Computed values

formula & case & functional & remark & reaction energy (relative to the gas-phase molecule and pristine glass, by-product in the gas phase, negative if exothermic) [eV] \\
\hline
a-SiC:H with 42 at.% H (modeled as Si40C44H60) & reaction Si-H + HBr → Si-Br + H2 of one molecule with one Si-H bond, at one 1.5 Å Si–H bond selected for a low transition-state energy, attacked Si coordinated by 1 H and 3 C, leaving H by 1 Si & rev-vdW-DF2 on r²SCAN+rVV10 geometries & the same calculation in r2SCAN+rVV10 missed its lab check on reaction energies; the glass is a bond-switching model & -0.57 \\